NO adsorbed on the amorphous HfO₂ surface carrying 6.7 OH per square nanometre, molecular adsorbate, areal density 0.84 nm⁻² / r²SCAN+rVV10 (remark: one small patch, and a learned potential made the glass) / Bader net charge on the adsorbed molecule or its fragments -0.04 e / adsorbate-induced shift of the vacuum level -0.04 eV / absolute Hirshfeld spin moment of the adsorbate 0.93 μ_B
CH3C(C)CHC adsorbed on Ru(0001) / rev-vdW-DF2 / net adsorbate charge (Bader partitioning of the electron density) -0.96 e / ΔWF on adsorption, 1.02 nm² per adsorbate -0.51 eV / maximum harmonic vibrational wavenumber of the adsorbate 3041 cm^-1
H(ads) on NiAl(110) with Al/Ni termination and 8.5 Cl(ads) per nm² already present, 0.94 nm² surface supercell / rev-vdW-DF2 / net adsorbate charge (Bader partitioning of the electron density) -0.42 e / work-function difference between the surface with and without the adsorbate 0.14 eV / maximum harmonic vibrational wavenumber of the adsorbate 1396 cm^-1
Al(CH3CH(CH2)CH3)Br adsorbed on Al-terminated γ-TiAl(110) / rev-vdW-DF2 / net adsorbate charge (Bader partitioning of the electron density) -0.60 e / ΔWF on adsorption, 1.37 nm² per adsorbate 0.12 eV / maximum harmonic vibrational wavenumber of the adsorbate 2993 cm^-1
dmap adsorbed on Ni/Si-terminated NiSi(111) precovered with 7.8 O per nm², 1.16 nm² cell, dmap: 1-dimethylamino-2-propoxide / rev-vdW-DF2 (remark: the surface itself rearranges; the layer rearranges into a lower form than its reference; the layer has a lower arrangement that the search missed; the search may have missed a lower arrangement of the layer) / net adsorbate charge (Bader partitioning of the electron density) -0.67 e / work-function difference between the surface with and without the adsorbate -1.63 eV / maximum harmonic vibrational wavenumber of the adsorbate 3090 cm^-1
BuPO3H2 adsorbed on bare RuO2(110), coverage 0.85 per nm², intact / r²SCAN+rVV10 (remark: the slab's magnetism is unchecked; the slab's magnetism is probably much exaggerated; at best metastable, as a reacted form is lower in r2SCAN+rVV10) / Bader net charge on the adsorbed molecule or its fragments 0.17 e / ΔΦ_ads -0.77 eV / absolute Hirshfeld spin moment of the adsorbate 0.01 μ_B
Ru(CO)4 adsorbed on Ru/Si-terminated CsCl-type RuSi(110) precovered with 10.3 H per nm², 0.97 nm² surface supercell / rev-vdW-DF2 (remark: the layer rearranges into a higher form than its reference, and a lower one may exist; it may split as it lands) / net adsorbate charge (Bader partitioning of the electron density) -0.52 e / work-function difference between the surface with and without the adsorbate 0.24 eV / maximum harmonic vibrational wavenumber of the adsorbate 2025 cm^-1
Si2Cl6 adsorbed on Si(100)-(2×1), with one NH2 and one H on each dimer, and every NH2 on the same side of the row, coverage 0.85 per nm², intact / r²SCAN+rVV10 / Bader net charge on the adsorbed molecule or its fragments -0.07 e / adsorbate-induced shift of the vacuum level 1.34 eV